Simulation summary

[PBEsol] ordered YSc0.5In1.5N3 in #5, N-site C (site 3 of 3), 5.56% C (remark: doubtful): total spin magnetic moment of the cell = 0.226 μ_B, maximum local spin moment = 0.062 μ_B
[PBE] titanium orthosilicate in #5, O-site N (site 1 of 2), under +0.5% of biaxial strain in the (110) plane ({100} on the underlying cubic axes), 25% N: total spin magnetic moment of the cell = 1 μ_B, maximum local spin moment = 0.525 μ_B
[optB86b-vdW] ordered In0.5Ga0.5Se0.75Te0.25 in #156, Ga-site Sn (site 2 of 2), 1 in 8 (remark: doubtful): total spin magnetic moment of the cell = 0.415 μ_B, maximum local spin moment = 0.076 μ_B
[WC] tungstic oxide in #123, neutral native O interstitial, under +2% of biaxial strain in the (001) plane, 32-atom cell (remark: doubtful: the moment doesn't fit the electron count, so bands are partly filled on this k-mesh): total spin magnetic moment of the cell = 2.264 μ_B, maximum local spin moment = 1.901 μ_B
[PBEsol] CdCr2Se4 in I41/amd, As substituting for Se, 1 in 16: total spin magnetic moment of the cell = 22.99 μ_B, maximum local spin moment = 2.935 μ_B
[r2SCAN] ordered Ga0.5Al0.5N in #26, neutral vacancy on the Ga sublattice, 32-atom cell: total spin magnetic moment of the cell = 3 μ_B, maximum local spin moment = 0.484 μ_B
[PBEsol] perovskite potassium magnesium trifluoride in #221, neutral vacancy on the F sublattice, 40-atom cell: total spin magnetic moment of the cell = 1 μ_B, maximum local spin moment = 0.020 μ_B
[PBEsol] InGaAlN3 in #156, Ga-site Pb, 1 in 4 (remark: doubtful): total spin magnetic moment of the cell = 0.113 μ_B, maximum local spin moment = 0.016 μ_B